Calculated properties

We ran optB88-vdW on hexagonal As2 C1 Ca3 Ta1 (P-6m2) and found that its theoretical E_gap is 0.00 eV.
When trigonal As2 Be2 Ca1 (P-3m1) (uniaxial strain ε = -2% along [0001]) is calculated with WC, the theoretical E_gap is 0.59 eV.
When cubic C1 Ge3 Si4 (P-43m) (-3% (001) biaxial strain) is calculated with r2SCAN meta-GGA, the theoretical E_gap is 0.00 eV.
We ran DFT (PBEsol) on corundum-type Mg4Ta2O9 (-1.5% (11-20) biaxial strain) and found that its theoretical E_gap is 4.17 eV.